ordered Ga₀.₂₅Al₀.₇₅Sb₀.₂₅As₀.₇₅ (space group #160), -3.6% uniaxial strain parallel to [1-100]; LDA; volume 23.2 Å³ per atom